Formula & Symmetry & System & Theory & Remark & Result \\
\hline
Rh (rhodium metal) & Fm-3m, cubic & Cl_{i} diffusion & r2SCAN + harmonic transition-state theory & not checked against measurements; the small cell strains the interstitial, raising its energy; the small cell strains the saddle, raising its energy; most of the impurity would be trapped at vacancies, so a measured diffusivity would be lower & log10 diffusivity (m²/s, T = 100 °C) -24.0; log10 diffusivity (m²/s, T = 400 °C) -16.1; log10 diffusivity (m²/s, T = 800 °C) -12.4; apparent activation energy of the diffusion coefficient at 400 °C 1.31 eV; base-10 logarithm of the Arrhenius prefactor for diffusion in m²/s at 400 °C -6.2 \\
gas-phase dissociative ionization e⁻ + SnCl3(OiPr) → SnCl3⁺ + OiPr + 2 e⁻ & - & - & PBE0-D3(BJ)//ωB97X-D3(BJ) & not checked against measurements & thermochemical threshold at 0 K 11.65 eV \\
amorphous SiO2 with 4.1 OH per nm² & - & reaction O-H* + Si2Cl6 → O-SiCl3* + SiHCl3, 1.45 nm² cell & r2SCAN+rVV10 & one patch of a glass that a learned potential made; the slab has a lower form & dTS(H–Si) of the bond formed in the reaction 2.08 angstrom; dTS(Si–O) of the bond formed in the reaction 1.75 angstrom; dTS(O–H) of the bond cleaved in the reaction 1.05 angstrom; Si-Si separation in the transition state, bond broken in the reaction 2.88 angstrom; lower bound on ν_imag of the transition state 458 cm⁻¹ \\
amorphous In-Ga-Zn oxide (In:Ga:Zn = 2:1:1) & - & O atom (neighbours Ga at 1.86 Å (which has 4 O), Ga at 1.94 Å (5 O), Ga at 2.13 Å (5 O), Zn at 2.17 Å (5 O); 3.79 Å from the defect) at an O vacancy holding one H (charge +1; as H on metal; the missing O was bonded to 1 In, 1 Ga and 2 Zn; nearest metals In at 1.9 Å, Zn at 2.0 Å, Zn at 2.1 Å, Ga at 2.2 Å and Ga at 3.6 Å) & r²SCAN & not checked against measurements; a learned potential made the glass; without the cell's charged background, about 0.2 eV higher per unit of positive charge; with the core hole its sign may differ & O 1s XPS binding energy shift (initial-state approximation) referenced to the mean of all O sites in the defect-free film 0.05 eV; defect-induced initial-state shift in the O 1s binding energy of the same atom -0.53 eV \\